HSE06 on r²SCAN geometries run on amorphous InGaZnO4, In atom (with a share of the trapped electrons; neighbours O at 2.11, 2.13, 2.27 and 2.56 Å; nearest metal In at 2.94 Å; 3.6 Å from the defect) at interstitial H (charge -1; as a hydroxyl; nearest metals Zn at 2.2 Å, Ga at 2.2 Å, Ga at 2.6 Å, Zn at 2.8 Å and In at 3.1 Å) (remark: such values missed their lab check, which had only other elements; a learned potential made the glass; metals trap two of the electrons, and in HSE06 such forms are almost never as stable as charge +1; includes a lasting rearrangement of the glass) finished: ¹¹⁵In C_Q = 338 MHz, EFG asymmetry parameter η = 0.39